Calculated properties

Q: What does HSE06 give for CsIF6 [R-3, no. 148] (+2% biaxial strain in the (10-10) plane)?
A: The calculated bandgap energy is 5.3 eV.

Task: estimate the rVV10+SOC result for HfVSe3Te [P3m1, no. 156].
Answer: D(E) averaged from about 0.2 eV below to about 0.2 eV above EF 0.555 states/eV per atom, max. atomic spin moment ms 1.382 Bohr magnetons and maximum absolute local orbital moment 0.033 Bohr magnetons